trigonal TiZrHfPb$_3$O$_9$ (P3m1, #156), (0001) biaxial strain, ε$_∥$ = +2%, ε$_⊥$ = 0 / PET-MAD-S 1.6 (machine-learned potential) / energy relative to the unstrained cell: 11.49 meV/atom / mean in-plane stress, positive in tension: 6.350 GPa
CaCu5-type Cu$_5$Sr (P6/mmm, #191), -1% (0001) biaxial strain / LDA / calculated band gap: 0.00 eV
tetragonal Fe$_2$KAs$_2$ (I4/mmm, #139), uniaxial strain ε = -3% along [110] / PBE / density of states within about 0.2 eV of the Fermi level: 0.779 states/eV per atom / spin polarisation near the Fermi level: -55.09 % / largest spin moment on one atom: 1.019 μB / energy relative to the unstrained cell: 4.938 meV/atom / uniaxial stress, positive in tension: -2.651 GPa
rhombohedral NiRuGe$_4$ (R$\bar{3}$m, #166), +3% (11$\bar{2}$0) biaxial strain / SevenNet-0 (machine-learned potential) / energy relative to the unstrained cell: 6.371 meV/atom / mean in-plane stress, positive in tension: 1.762 GPa